First-principles data

Calculations on Cu₃La₆Ni in Amm2 with MACE-MPA-0 (machine-learned potential) (remark: doubtful: the cell and its end members may not have kept one structure) yield a mixing enthalpy with respect to I4/mmm La₃Cu₂ and I4/mmm La₃Ni₂ of 3.507 meV/atom.